First-principles data

formula	space group	case	functional	remark	result
Ag interstitial in a-SiOCN with 11% H	-	energetically preferred site of each cell, arithmetic mean over cells	PBEsol on r²SCAN geometries	not checked against measurements; the glass is a bond-switching model	(1+/1−) defect level above the top of the valence band 2.16 eV
PbZrO3	Pbam	Co on Zr's site	r²SCAN with HSE06 band edges	less sure for a partly filled d or f shell; an unsure finite-size correction; the host's gap is unsure; this method missed its lab check	(7+/6+) defect level above the top of the valence band 0.48 eV; (7+/6+) defect level below the bottom of the conduction band 3.38 eV